Computed values

* ordered Al₀.₅Ga₀.₅P₀.₇₅As₀.₂₅ (Cm): HSE06@PBE theoretical band gap 2.17 eV